First-principles data

Within PBEsol, Al<sub>Ge</sub> in 2H-GeC (1 in 24) is found to have a computed largest gap near E<sub>F</sub> of 2.231 eV and a computed energy gap between occupied and unoccupied states of 0.000 eV.

monoclinic AlGaInSb<sub>3</sub> (Pm) was studied in PBEsol, where its cell volume per atom equals 30.7 Å^3/atom.

The (111) surface of Au3Cu (Pm-3m) (4.6 Å film) was studied in PBEsol, where its near-Fermi-level density of states (DOS, window half-width ≈ 0.2 eV) equals 0.316 states/eV per atom.

A (110)-oriented film of MgTe (about 12 Å thick, with S for the outermost Te) was studied in PW91, where its IP equals 4.27 eV.